Calculated properties

[DFT (r2SCAN)] LiAlAs2O7 (C2): largest component of the Pockels tensor = 3.90 pm/V, (n³r)_max = 21.2 pm/V, largest electro-optic n³r normalised to the permittivity along the field = 1.51 pm/V
[DFT (r2SCAN)] tetragonal Ti2Pt2InSb (I-42d): largest component of the Pockels tensor = 1.43 pm/V, (n³r)_max = 120 pm/V, largest electro-optic n³r normalised to the permittivity along the field = 4.82 pm/V
[DFT (r2SCAN)] wurtzite lanthanum nitride: largest component of the Pockels tensor = 9.11 pm/V, (n³r)_max = 149 pm/V, largest electro-optic n³r normalised to the permittivity along the field = 7.32 pm/V
[DFT (r2SCAN)] AgMgAsO4 (I-4): largest component of the Pockels tensor = 3.69 pm/V, (n³r)_max = 17.7 pm/V, largest electro-optic n³r normalised to the permittivity along the field = 2.34 pm/V
[DFT (r2SCAN)] cubic HfAuIn (F-43m): largest component of the Pockels tensor = 2.28 pm/V, (n³r)_max = 186 pm/V, largest electro-optic n³r normalised to the permittivity along the field = 8.50 pm/V, refractive index (RI) = 4.34
[DFT (r2SCAN)] BaB12H12 (P31c): largest component of the Pockels tensor = 4.48 pm/V, (n³r)_max = 21.4 pm/V, largest electro-optic n³r normalised to the permittivity along the field = 5.14 pm/V
[DFT (r2SCAN)] LiNbO3-type magnesium metastannate: largest component of the Pockels tensor = 2.38 pm/V, (n³r)_max = 17.3 pm/V, largest electro-optic n³r normalised to the permittivity along the field = 1.42 pm/V
[DFT (r2SCAN)] BaBPO5 (P3221): largest component of the Pockels tensor = 0.47 pm/V, (n³r)_max = 2.17 pm/V, largest electro-optic n³r normalised to the permittivity along the field = 0.28 pm/V
[r2SCAN and r2SCAN+rVV10] monoclinic CaB2N2H10 (calcium amidoborane) (C2): largest component of the Pockels tensor = 1.15 pm/V, (n³r)_max = 5.44 pm/V, largest electro-optic n³r normalised to the permittivity along the field = 0.94 pm/V
[r2SCAN and r2SCAN+rVV10] hexagonal WSeS (tungsten sulfoselenide) (P-6m2): largest component of the Pockels tensor = 0.24 pm/V, (n³r)_max = 12.5 pm/V, largest electro-optic n³r normalised to the permittivity along the field = 0.90 pm/V
[DFT (r2SCAN)] orthorhombic Er3GaS6 (Cmc21): largest component of the Pockels tensor = 2.54 pm/V, (n³r)_max = 38.7 pm/V, largest electro-optic n³r normalised to the permittivity along the field = 3.06 pm/V
[DFT (r2SCAN)] tetragonal TiGeO4 (I-4m2): largest component of the Pockels tensor = 7.95 pm/V, (n³r)_max = 85.5 pm/V, largest electro-optic n³r normalised to the permittivity along the field = 4.97 pm/V
[r2SCAN and r2SCAN+rVV10] orthorhombic GaAlSe3 (Cmc21): largest component of the Pockels tensor = 1.60 pm/V, (n³r)_max = 34.5 pm/V, largest electro-optic n³r normalised to the permittivity along the field = 2.52 pm/V
[DFT (r2SCAN)] 8H-ZnS (P63mc): largest component of the Pockels tensor = 2.07 pm/V, (n³r)_max = 26.3 pm/V, largest electro-optic n³r normalised to the permittivity along the field = 3.06 pm/V
[DFT (r2SCAN)] rhombohedral Cu4SnP10 (R3m): largest component of the Pockels tensor = 2.96 pm/V, (n³r)_max = 163 pm/V, largest electro-optic n³r normalised to the permittivity along the field = 10.3 pm/V
[r2SCAN and r2SCAN+rVV10] tetragonal Ag2MgTiSe4 (I-4): largest component of the Pockels tensor = 8.06 pm/V, (n³r)_max = 162 pm/V, largest electro-optic n³r normalised to the permittivity along the field = 15.2 pm/V
[DFT (r2SCAN)] orthorhombic Li2GeO3 (lithium metagermanate) (Cmc21): largest component of the Pockels tensor = 1.83 pm/V, (n³r)_max = 9.22 pm/V, largest electro-optic n³r normalised to the permittivity along the field = 1.23 pm/V
[r2SCAN and r2SCAN+U] hexagonal SrNiO3 (strontium nickelate) (P63mc): largest component of the Pockels tensor = 3.58 pm/V, (n³r)_max = 81.0 pm/V, largest electro-optic n³r normalised to the permittivity along the field = 2.48 pm/V
[DFT (r2SCAN)] tetragonal CaLa2S4 (calcium lanthanum sulfide) (I-42d): largest component of the Pockels tensor = 0.84 pm/V, (n³r)_max = 14.4 pm/V, largest electro-optic n³r normalised to the permittivity along the field = 0.70 pm/V
[DFT (r2SCAN)] orthorhombic CaO2 (calcium peroxide) (Pna21): largest component of the Pockels tensor = 2.74 pm/V, (n³r)_max = 17.0 pm/V, largest electro-optic n³r normalised to the permittivity along the field = 1.81 pm/V
[DFT (r2SCAN)] monoclinic GaAs3O9 (Cc): largest component of the Pockels tensor = 1.22 pm/V, (n³r)_max = 6.79 pm/V, largest electro-optic n³r normalised to the permittivity along the field = 0.97 pm/V
[DFT (r2SCAN)] half-Heusler TiIrSb: largest component of the Pockels tensor = 0.83 pm/V, (n³r)_max = 53.9 pm/V, largest electro-optic n³r normalised to the permittivity along the field = 2.22 pm/V, refractive index (RI) = 4.026
[DFT (r2SCAN)] orthorhombic Cu2CdSiSe2S2 (Fmm2): largest component of the Pockels tensor = 2.96 pm/V, (n³r)_max = 62.9 pm/V, largest electro-optic n³r normalised to the permittivity along the field = 6.06 pm/V
[r2SCAN and r2SCAN+rVV10] hexagonal ordered W0.75Mo0.25S2 (P-6m2): largest component of the Pockels tensor = 0.09 pm/V, (n³r)_max = 4.64 pm/V, largest electro-optic n³r normalised to the permittivity along the field = 0.35 pm/V